Simulation summary

SnBe2GeP4 (I-4), biaxially strained by -0.5% in the (001) plane by r2SCAN meta-GGA (remark: without LO-TO splitting) → highest phonon wavenumber at q = 0 (without LO–TO splitting) 600 cm-1
tolovkite (IrSbS) (P213) by r2SCAN meta-GGA → Voigt–Reuss–Hill shear modulus 97.29 GPa, modulus of elasticity (Hill average) 240.7 GPa, elastic stiffness coefficient c11 317.2 GPa, elastic stiffness coefficient c12 69.95 GPa, elastic stiffness coefficient c44 82.82 GPa
TiYBr2Cl4 (P1) by r2SCAN+D3(BJ) (remark: doubtful) → orientationally averaged effective hole mass (harmonic average) 6.249 m_0
In2GeF4 (I4/mmm) by rVV10 → ΔE_f -1.95 eV atom⁻¹
SrPdF6 (R-3) by r2SCAN meta-GGA (remark: doubtful) → orientationally averaged effective hole mass (harmonic average) 3.648 m_0
SnGeMoSiO6 (R3) by PBEsol+SOC (remark: doubtful: it includes the strain energy of another functional's geometry) → mixing enthalpy with respect to R3 Sn2MoSiO6 and R3 Ge2MoSiO6 -3.370 meV atom⁻¹
RbAuC2 (P4/mmm) by PBEsol+D3(BJ) → atomic volume 24.5 Å³ per atom
GaBAs2 (P3m1), +2.4% (0001) biaxial strain, out-of-plane dimension fixed by TM (remark: doubtful: the gap is so narrow that the bands may be crossed or inverted) → calculated lowest direct bandgap 0.128 eV
In4S4TeSe (Imm2) by r2SCAN+D3(BJ) → ΔE_f -0.70 eV atom⁻¹
Au4Rb6BrCl (I4/mmm) by BEEF-vdW → orientationally averaged effective hole mass (harmonic average) 0.413 m_0, Voigt–Reuss–Hill shear modulus 7.01 GPa, modulus of elasticity (Hill average) 17.70 GPa, elastic stiffness coefficient c11 21.26 GPa, elastic stiffness coefficient c12 9.65 GPa
RhZr2Mg (P4mm), at p = 1.5 GPa by MS0 → average DOS within approximately ±0.2 eV of the Fermi level 0.485 states/eV per atom, mean magnitude of the group velocity on the Fermi surface 3.987 10⁵ m/s
PtAu4 (I4/m), -1.5% biaxial strain in the (100) plane by r2SCAN meta-GGA → lowest ω_opt(Γ) (< 0 if imaginary) 75.29 cm-1
Pb2SnSSe2 (P-3m1) by PET-MAD-S 1.6 (machine-learned potential) → lowest ω_opt(Γ) (< 0 if imaginary) 40.54 cm-1
NdCsO2 (R-3m), at p = 4 GPa by PBE0-1/3 → total magnetic moment per atom 0.75 μB/atom
La2Y2PSbBi2 (P2/m) by r2SCAN meta-GGA → atomic volume 31.5 Å³ per atom
RuNbWV (F-43m) by DFT-LDA → bulk modulus K 275 GPa
BiSbSTe2 (Cm), uniaxial strain ∥ [010]: -1% by HSE06+D3(BJ) → calculated band gap 0.83 eV
Zr3S3Se2Te (P3m1), -0.8% biaxial strain in the (0001) plane by HSE06+D3(BJ) → calculated band gap 0.00 eV
Ga2AlMo3Sb3 (Fmm2), -2.4% (100) biaxial strain, out-of-plane dimension fixed by DFT (PBEsol) → average DOS within approximately ±0.2 eV of the Fermi level 0.133 states/eV per atom, elastic strain energy 26.48 meV atom⁻¹, direction-averaged in-plane stress σ_ip (positive for tension) -11.25 GPa
TiPtAg (P4/nmm) by r2SCAN meta-GGA → ρλ product along [001] 23.70 10⁻¹⁶ Ω m²
Tl2Zn5S8 (I-4m2) by DFT (PBEsol) → elastic stiffness coefficient c13 44.80 GPa, elastic stiffness coefficient c33 76.75 GPa, elastic stiffness coefficient c44 34.95 GPa, Poisson's ratio (Voigt–Reuss–Hill average) 0.301, longitudinal acoustic velocity (polycrystalline average) 4.183 km/s, speed of sound (shear waves, polycrystal) 2.233 km/s
ordered In2Se2.5S0.5 (Cm), uniaxial strain ∥ [010]: +1.2% by PET-OMat-S+D3(BJ) (machine-learned potential) → atomic volume 25.1 Å³ per atom
AlNiGe (F-43m), at p = 8 GPa by r2SCAN meta-GGA (remark: without LO-TO splitting) → highest phonon wavenumber at q = 0 (without LO–TO splitting) 324 cm-1
L12 ZrAl3 (Pm-3m), on the lattice of ZrPt3 by optB88-vdW → lowest ω_opt(Γ) (< 0 if imaginary) 204.6 cm-1
GaAl2Ag3Sc3Li3 (Imm2), biaxially strained by -0.5% in the (001) plane by DFT (PBEsol) → elastic strain energy 0.289 meV atom⁻¹, direction-averaged in-plane stress σ_ip (positive for tension) -0.569 GPa
Ga6AgPt (P-6m2) by r2SCAN meta-GGA (remark: doubtful: it relaxed to a cell whose proportions differ from the given one's by over 8%) → average DOS within approximately ±0.2 eV of the Fermi level 0.345 states/eV per atom
Cu3Ag2Ta (P4mm), at p = 16 GPa by HSEsol+SOC → atomic volume 13.1 Å³ per atom
Cd2Mg2Ca (I4/mmm) by HSE06 hybrid DFT → ΔE_f -0.17 eV atom⁻¹
GaBNAs (P-6m2), -1% biaxial strain in the (0001) plane by rev-vdW-DF2 → atomic volume 16.0 Å³ per atom
GaAu3Sr2 (Pmm2) by OFR2 → atomic volume 24.5 Å³ per atom
ordered Si0.1Ge0.9 (Cm) by DFT (PBEsol) → lowest ω_opt(Γ) (< 0 if imaginary) 68.73 cm-1
Ta3Ti3C2N4 (P3m1), fixed Ti3V3C2N4 cell by HSE06 hybrid DFT → average DOS within approximately ±0.4 eV of the Fermi level 0.237 states/eV per atom